interstitial H near the interface of nitrided SiO2 on the polar faces of 4H-SiC, 4.7 Å into the 4H-SiC from interface 2, the C face, (000-1), of 4H-SiC against nitrided SiO2, bonded to 1 C at charge +1, bonded to 4 Si at charge -1, Fermi level at the VBM of 4H-SiC, against H2 molecules by r2SCAN (remark: one site in one model; not checked against measurements) → formation energy, charge state +1 1.06 eV, formation energy, charge state 0 2.95 eV
adsorbed cyclo[CH2CHCHCHCHCH] on TiSi2(131) in the C54 structure with Si/Ti termination (lattice axes ordered a < b < c) by rev-vdW-DF2 (remark: this method missed its lab check) → formation energy with CH4(g) and H2(g) as reference states 5.06 eV